Si, substitutional iron atom (Fe_Si), charge +1, spin 3/2, about Cs symmetry, nucleus: Si with 4 Si at 2.36 to 2.37 Å, 5.98 Å from the atom with the most spin, mean of 2 alike by DD-PBE0 on HSE06 geometries (remark: not fully relaxed; may be spin-contaminated; not a gapped ground state in this method; sensitive to the k-mesh) => atomic spin population (Voronoi partitioning) -0.013 electrons
monoclinic HfO2 in No. 14, titanium in an interstitial position (Ti_i), charge -1, spin 1/2, about C1 symmetry, nucleus: Hf with 7 O at 2.03 to 2.27 Å, 5.09 Å from the atom with the most spin by hybrid DFT (HSE06) => atomic spin population (Voronoi partitioning) 0.007 electrons, d-orbital spin population in the atom's PAW sphere 0.006 electrons
4H-SiC, boron in an interstitial position (B_i), 4H polytype, charge 0, spin 1/2, about Cs symmetry, nucleus: C with 4 Si at 1.88 to 1.91 Å, 2.99 Å from the atom with the most spin by r2SCAN on HSE06 geometries (remark: this charge is never the stable one) => atomic spin population (Voronoi partitioning) 0.009 electrons